Computed values

| Crystal | Symmetry | System | Theory | Remark | Result |
|---|---|---|---|---|---|
| the transition state for diffusion of O into the Ru(0001) surface | - | the most weakly bound atom of an adsorbed layer of 5.2 O atoms/nm² (3 per cell), with the others left on the surface, between its most stable site up to 2.15 Å deep and that 2.15 to 4.3 Å deep | rev-vdW-DF2 | - | O height above the topmost atoms of the clean surface -2.03 Å; shortest O–Ru distance 1.86 Å; distance from O to its nearest O neighbor in the adlayer 3.61 Å; Bader charge on O -0.92 e |
| nitrogen incorporated in place of oxygen in a low-density amorphous InGaZnO4 network (mass density 4.75 g/cm³) | - | O site originally coordinated by Ga (1.82 Å) and two In (2.06 and 2.11 Å) | HISS | a learned potential made the glass; not checked against measurements, and a related check on crystals missed; a single hole may be bound too weakly; one site in one model | (+1/0) level's depth below the conduction band minimum 1.54 eV; (0/-1) level's depth below the conduction band minimum 0.52 eV; (+1/0) level relative to the valence band maximum 2.07 eV; (0/-1) level relative to the valence band maximum 3.09 eV |
| a-WO3 with 4.1 OH/nm² (W native oxide model) | - | reaction HfCp(OMe)3 → Hf(C5H5)(OMe)2* + OMe* (HfCp(OMe)3 = (cyclopentadienyl)trimethoxohafnium), 1.46 nm² surface unit cell, gas-phase pressure of 10 Pa | transition-state theory on r2SCAN+rVV10 | this method missed its lab check on sticking probabilities; a lower path may exist; a structure isn't fully relaxed; one patch of a glass that a learned potential made; other bonds change too; the adsorbed molecule has a nearly broken bond; the product can fall back, so it assumes a further step that takes 1 s; with estimated vibrations | lg(r_net / s⁻¹) per site, competing pathways excluded, T = 150 °C -3.3; lg(r_net / s⁻¹) per site, competing pathways excluded, T = 250 °C -3.3; lg(r_net / s⁻¹) per site, competing pathways excluded, T = 350 °C -5.7; lg(r_net / s⁻¹) per site, competing pathways excluded, T = 450 °C -7.5 |
| α-cristobalite SiO2(101) with 4.9 single silanols per nm² | - | etch step (*O)2SiF2 + HF(g) → (*O)SiF3 + *OH (HF breaking the Si-O back bond, with a neighbouring group of the surface as the proton's relay; once the site has reacted with 1 HF), 1.63 nm² cell | r2SCAN+rVV10 | - | lower bound on the imaginary frequency of the transition state 342 cm⁻¹ |
| hydroxylated monoclinic HfO2(-111), with 2.3 terminal OH and 2.3 bridging OH per nm² | - | Hf atom (in C12H30HfN3; bonded to 3 N and C, and to 2 O of the surface) of the adsorbed product of the step O-H* + Hf(NEt2)4 → O-Hf(NEt2)3* + HNEt2, coverage 0.76 per nm² | r2SCAN ΔSCF on r2SCAN+rVV10 geometries | its lab check passed, but had no case like this; the product may have lower forms; less sure for a transition metal in a compound | Hf 4f7/2 relative binding energy (substrate line set to zero) -0.66 eV; Hf 4f7/2 CLS in the initial-state approximation, relative to the substrate peak -0.59 eV; Hf 4f7/2 XPS shift due to final-state effects, measured from the substrate's own peak -0.07 eV |
| first transition state in the aqueous cleavage of the Ge-O bond of GeCl(OH)2-OGeH3 (a cluster model of GeO2) by H2O2 (keeping its O-O bond) | - | 3 further explicit waters, etchant at 1 mol/L, associative path; at this point: Ge-O forms and H transfer | ωB97M-V/SMD//B3LYP-D4 | - | Wiberg bond index of the Ge–O bond to the leaving group 0.72; intrinsic atomic orbital (IAO) charge on the Ge center 1.59 e; IAO partial charge of the leaving oxygen atom -0.91 e; Wiberg index of the developing Ge···O bond 0.36 |
| the reaction CH3OH* → CH2OH* + H* on Mo(321) | - | - | r2SCAN+rVV10//rev-vdW-DF2 | not checked against measurements | reaction energy for separately adsorbed reactants and products -0.74 eV |
| 4H-SiC | P63mc | interstitial N next to interstitial N, 4H polytype, charge 0, C1 symmetry, local vibrational mode: the 4th highest of 5 found about its light atoms | r2SCAN meta-GGA | may lie within the host's longitudinal optical band | harmonic wavenumber shift Δν for double ¹⁵N-for-¹⁴N substitution of the defect's two nitrogen atoms -4.0 cm⁻¹ |